Calculated properties

## Li4Rb2KCsTe4 (space group I4mm, No. 107)
HSE06 hybrid DFT results
remark: doubtful: it includes the strain energy of another functional's geometry
ΔE_mix vs. P4mm CsRbLi2Te2 and P4mm KRbLi2Te2: 2.005 meV atom⁻¹